dissociation of HfF2(NH3) into HfF(NH3) and F in the gas phase by PBE0-D3(BJ)//ωB97X-D3(BJ) (remark: not checked against measurements; the spin-orbit correction may lower a closed shell slightly too much) → 0 K bond dissociation energy 6.57 eV
bare tetragonal SrTiO3(001), SrO-ended, etch step *OH + *OH → *O + H2O(g) (H2O forming from OH and a neighbouring OH; once the site has reacted with 2 HF), 1.21 nm² cell by HSE06-D3(BJ)//r2SCAN+rVV10 (remark: not checked against measurements; the initial surface may have a lower form) → ΔE_rxn (to separated products) 2.00 eV, surface reaction energy before product desorption 0.95 eV
gaseous HfCp(OH)3, name: (cyclopentadienyl)trihydroxohafnium by ωB97M-V without VV10//ωB97X-D3(BJ) (remark: not checked against measurements) → rotationally averaged electronic polarisability in the static limit 15.0 Å³
2H-AlN, C interstitial defect, charge +2, atom: Al with 4 N at 1.87 to 2.18 Å, 1 C at 1.92 Å and 3 Al at 2.63 to 2.64 Å, 1.9 Å from the defect by r2SCAN → ground-state partial charge on aluminum from Bader analysis 2.42 e, Bader charge difference Δq of Al (defective minus pristine crystal) 0.02 e
InGaZnO4 (amorphous), hydroxyl's O at interstitial H (charge -1; with two electrons trapped on metals) by HSE06 on r2SCAN geometries (remark: such values missed their lab check; a learned potential made the glass; some sites may ionize in a larger cell; some sites aren't minima in HSE06; most sites include a lasting rearrangement of the glass; most sites are probably less stable than at charge +1) → ¹⁷O NMR quadrupolar coupling magnitude abs(C_Q), averaged over the 7 sites with 1 O–Ga and 1 O–Zn bonds each 5.62 MHz, ¹⁷O NMR quadrupolar coupling magnitude abs(C_Q), averaged over the 3 sites with 1 O–Ga and 2 O–Zn bonds each 5.63 MHz, ¹⁷O NMR quadrupolar coupling magnitude abs(C_Q), averaged over the 5 sites with 2 O–In and 1 O–Zn bonds each 5.31 MHz, ¹⁷O NMR quadrupolar coupling magnitude abs(C_Q), averaged over the 11 sites with 1 O–In and 1 O–Ga bonds each 6.24 MHz, size of the quadrupole coupling C_Q of ¹⁷O (mean over the 5 sites where it's bonded to 1 In, 1 Ga and 1 Zn) 5.51 MHz, ¹⁷O NMR quadrupolar coupling magnitude abs(C_Q), averaged over the 3 sites with 1 O–In and 1 O–Zn bonds each 6.47 MHz
Si_Al at the Σ5 (210)[001] STGB in L1₂ Al3Sc, one solute atom per 1.12 nm² by RPBE (remark: not checked against measurements) → free-surface minus interface segregation energy per solute atom (Rice-Wang, negative = embrittling), with the most stable site on either fracture surface -0.24 eV
amorphous oxide with a metal composition of In:Ga:Zn = 1:1:4, O atom (bonded to 2 In and 2 Zn; to 1 In and 3 Zn without the defect; 2.70 Å from the defect) at an O vacancy (charge +2; the missing O was bonded to 2 In, 1 Ga and 1 Zn; nearest metals In at 1.9 Å, Zn at 2.0 Å, Ga at 2.4 Å, In at 2.6 Å and Zn at 3.2 Å) by HSE06 on r2SCAN geometries (remark: such values missed their lab check; a learned potential made the glass; the sign means little, as η is near 1) → C_Q (e²qQ/h) of ¹⁷O -2.69 MHz
bare Ru(0001) versus methylated amorphous SiO2 (a model of SiOCH), with 2.8 Si-CH3 and 1.4 OH per nm², initial uptake of bis(ethylcyclopentadienyl)ruthenium after the inhibitor (dimethylamino)trimethylsilane (100 Pa; a full layer wherever it stays), precursor at 10 Pa by transition-state theory on optB88-vdW//r2SCAN+rVV10 (no better than guessing on published processes) (remark: r2SCAN+rVV10 missed its lab check on sticking probabilities; first steps on ideal surfaces, not a film's selectivity; one patch of a glass that a learned potential made; the slab may have a lower form; this approach missed its lab check on selectivity; uptake on Ru(0001) is rough) → log10 of the uptake rate ratio of Ru(0001) to SiOCH at 150 °C 21.1, log10 of the uptake rate ratio of Ru(0001) to SiOCH at 250 °C 16.0, log10 of the uptake rate ratio of Ru(0001) to SiOCH at 350 °C 12.6
F2 on a Si(100)-(2×1) slab whose dimer atoms each carry one Cl, coverage 0.85 per nm², reacted: split into 2 × F (on Si), 1 F-F bond opened by rev-vdW-DF2//r2SCAN+rVV10 (remark: not checked against measurements; other products may be lower) → adsorption energy of the reacted state relative to the gas-phase molecule (negative if exothermic) -6.52 eV
the reaction CH3C(CH2)CHC(CH3)CH2O* + O* → CH3C(CH)CHC(CH3)CH2O* + OH* on Ru(0001) by rev-vdW-DF2 (remark: not checked against measurements) → surface reaction energy ΔE, each adsorbate in its own cell 0.20 eV
zircon-type HfSiO4, P on the Si site, charge 0, spin 1/2, about C2 symmetry by DD-PBE0 on HSE06 geometries (remark: this charge is never the stable one) → total spin population on the Hf atoms 0.04 electrons, total spin population on the O atoms 0.47 electrons, total spin population on the P atoms 0.48 electrons, total spin population on the Si atoms 0.01 electrons
bare Si(100), with buckled dimers (p(2×2)) versus amorphous Si3N4 with 4.3 NH2 and 4.3 NH per nm², initial uptake of AsH3 with no inhibitor, precursor at 10 Pa by transition-state theory on HSE06-D3(BJ)//r2SCAN+rVV10 (no better than guessing on published processes) (remark: r2SCAN+rVV10 missed its lab check on sticking probabilities; first steps on ideal surfaces, not a film's selectivity; one patch of a glass that a learned potential made; the limits are for a further step that takes 1 s or no time; the slab has a lower form; this approach missed its lab check on selectivity) → lower bound on log10 of the ratio of the uptake rate on bare Si to that on Si3N4 at 400 °C 8.0, lower bound on log10 of the ratio of the uptake rate on bare Si to that on Si3N4 at 500 °C 6.5, lower bound on log10 of the ratio of the uptake rate on bare Si to that on Si3N4 at 600 °C 4.3, upper bound on log10 of the ratio of the uptake rate on bare Si to that on Si3N4 at 400 °C 15.1, upper bound on log10 of the ratio of the uptake rate on bare Si to that on Si3N4 at 500 °C 14.4, upper bound on log10 of the ratio of the uptake rate on bare Si to that on Si3N4 at 600 °C 14.7
monoclinic HfO2 (P2_1/c), W interstitial defect, charge +1, spin 1/2, about C1 symmetry, nucleus: O with 1 W at 2.10 Å and 3 Hf at 2.10 to 2.19 Å, 2.1 Å from the atom with the most spin, mean of 2 alike by DD-PBE0 on HSE06 geometries → ¹⁷O Fermi contact term -0.48 MHz, ¹⁷O anisotropic hfi parameter (A∥ − a)/2 -3.36 MHz, ¹⁷O quadrupole coupling constant -2.61 MHz, spin density integrated over the atom's Voronoi cell 0.028 electrons
pristine Cu(111) compared to a-HfO2 with a surface OH density of 6.7 per nm², initial uptake of MoO2Cl2 after the inhibitor butylphosphonic acid (100 Pa; a full layer wherever it stays), precursor at 10 Pa by transition-state theory on rev-vdW-DF2//r2SCAN+rVV10 (no better than guessing on published processes) (remark: this method missed its lab check on sticking probabilities; first steps on ideal surfaces, not a film's selectivity; one patch of a glass that a learned potential made; the limits are for a further step that takes 1 s or no time; this approach missed its lab check on selectivity; uptake on Cu(111) is rough; uptake on HfO2 is rough) → lower bound on the uptake rate on Cu(111) relative to that on HfO2 at 400 °C, as log10 -9.4, lower bound on the uptake rate on Cu(111) relative to that on HfO2 at 550 °C, as log10 -3.3, upper bound of log_10(r_Cu(111)/r_HfO2), r = uptake rate, at 400 °C -7.8, upper bound of log_10(r_Cu(111)/r_HfO2), r = uptake rate, at 550 °C 6.1
unsupported (011) nanosheet comprising 8 cationic layers of m-ZrO2 (P21/c), 2×1 cell, bare by r2SCAN on r2SCAN+rVV10 geometries (remark: not checked against measurements) → γ_surf (mean of both faces) 1.59 J m⁻², E − E(bulk monoclinic P21/c) 470.2 meV per cation, abs(E_vac(top face) − E_vac(bottom face)) 0.00 eV
wurtzite ZnO (P6_3mc), Zn vacancy paired with N on the O site, charge 0, spin 1/2, about C1 symmetry, nucleus: O with 4 Zn at 1.96 to 2.02 Å, 3.0 Å from the atom with the most spin by PBEsol on HSE06 geometries (remark: this charge is never the stable one) → ¹⁷O Fermi contact term -15.9 MHz, ¹⁷O anisotropic hfi parameter (A∥ − a)/2 -3.62 MHz, ¹⁷O quadrupole coupling constant -0.38 MHz, spin density integrated over the atom's Voronoi cell 0.023 electrons